Calculated properties

| Compound | Symmetry | Functional | ΔH_f [eV/atom] |
|---|---|---|---|
| AgCuFrRbTe2 | C2/m, #12 | r2SCAN meta-GGA | -0.7 |